According to r2SCAN meta-GGA, tetragonal yttrium iridium antimonide Y<sub>5</sub>Ir<sub>2</sub>Sb (I4/mcm, no. 140) has a shortest Y–Ir distance of 2.87 angstrom and a shortest Y–Sb distance of 3.32 angstrom.

According to r2SCAN+rVV10, KIn3Cl6 (P21/c) has an average net Bader charge per K atom of 0.86 e, an average net Bader charge per In atom of 1.12 e and an average net Bader charge per Cl atom of -0.70 e.

According to r2SCAN meta-GGA, tetragonal Ti-Cu-Ag compound Ti<sub>2</sub>CuAg (P4mm, no. 99) has a calculated E<sub>g</sub> of 0.00 eV.

At the r2SCAN meta-GGA level, La2Cu4SnGe3 (P-4m2) shows a volume-normalised absorption cross-section of a small spherical particle in water over 400–700 nm of 15 μm²/μm³ and a volume-normalised absorption cross-section of a small spherical particle in water over 700–1350 nm of 7.3 μm²/μm³.